Computed values

Compound, Symmetry, System, Theory, Remark, Excess of the least direct gap over the band gap by G0W0 from r2SCAN [eV]
M′-neodymium tantalate, -, -, G0W0@r2SCAN, 4f levels left out, 0.38
MgZnO2, I41/amd, start: r²SCAN, G0W0@r2SCAN, -, 1.19